{"formula": "AsO4Pt", "sg": "#109", "xc": "DFT (r2SCAN)", "bulk modulus [GPa]": 203}
{"formula": "Br8Ca3V", "sg": "#166", "xc": "r2SCAN+U+rVV10 shifted to the HSE06 gap", "refractive index at 589 nm (across c)": 1.84, "refractive index at 589 nm (along c)": 1.80}